DFT results

compound & symmetry & system & theory & Ru–As nearest-neighbour bond length for charge +1 [angstrom] & displacement of Ru from the lattice site in charge state +1 [angstrom] & Ru–As nearest-neighbour bond length for charge 0 [angstrom] & displacement of Ru from the lattice site in charge state 0 [angstrom] \\
\hline
Al8SbAs7 & F-43m & Ru on Al's site, an ordered alloy, on the 16e site with 3 As + 1 Sb neighbours at a mean 2.49 Å & DFT (r2SCAN) & 2.40 & 0.05 & 2.40 & 0.10 \\